Simulation summary

amorphous In53Ga37Ge10 oxide was studied in r2SCAN meta-GGA (remark: a learned potential made the glass), where its static k value equals 13.6. Sr₀.₄₁Al₀.₃₂Si₀.₁₅La₀.₁₂O₁.₃₇ glass was studied in a learned potential, where its density equals 3.991 g/cm^3, its atomic number density ρ_0 equals 65.21 atoms/nm³ and its coordination number averaged over all cations equals 5.444. Within r2SCAN+rVV10, Te₀.₄₈Ge₀.₃₂Sb₀.₂ glass (remark: a learned potential made the glass) is found to have a density of 5.701 g/cm^3, an elastic modulus (E) of 27.6 GPa, an average CN of 2.91, an average bond length of 2.771 Å and an energy of formation of 0.0601 eV atom⁻¹. amorphous As20Se48S32 was studied in HSE06 hybrid DFT (remark: a learned potential made the glass), where its theoretical bandgap without tail states equals 2.39 eV. Within r2SCAN with HSE06's shift, Al₀.₄₃Hf₀.₃Si₀.₂₇O₁.₇₈ glass (remark: a learned potential made the glass) is found to have a theoretical E_Tauc of 5.96 eV and a n (λ = 633 nm) of 1.761. Within r2SCAN+rVV10, In₀.₅₈Sn₀.₂₆Zn₀.₁₆Ox glass (remark: a learned potential made the glass) is found to have a density of 6.664 g/cm^3, an elastic modulus (E) of 113 GPa, an average number of nearest neighbors per cation of 5.50, an average bond length of 2.112 Å and an energy of formation of -1.75 eV atom⁻¹. Within r2SCAN+rVV10, Si₀.₆₂K₀.₂₂P₀.₁₁Mg₀.₀₅O₁.₆₈ glass (remark: a learned potential made the glass) is found to have a density of 2.264 g/cm^3, an elastic modulus (E) of 42.3 GPa, an average number of nearest neighbors per cation of 4.56, an average bond length of 2.012 Å and an energy of formation of -2.81 eV atom⁻¹. Within r2SCAN meta-GGA, Sn₀.₆₈In₀.₂₁Al₀.₁₁O₁.₈₄ glass (remark: a learned potential made the glass) is found to have a static k value of 14.7. amorphous Al38Hf36La26 oxynitride with 50% N was studied in r2SCAN meta-GGA (remark: a learned potential made the glass), where its static k value equals 17.7. Te₀.₅₃Si₀.₃₄Se₀.₁₃ glass was studied in r2SCAN with HSE06's shift (remark: a learned potential made the glass), where its n (λ = 1550 nm) equals 2.721. Hf₀.₇₈Al₀.₁₇Ti₀.₀₅O₁.₉₂ glass was studied in r2SCAN meta-GGA (remark: a learned potential made the glass), where its static k value equals 17.8. InSnOx glass (In:Sn = 77:23) was studied in r2SCAN with HSE06's shift (remark: a learned potential made the glass), where its n (λ = 633 nm) equals 2.129.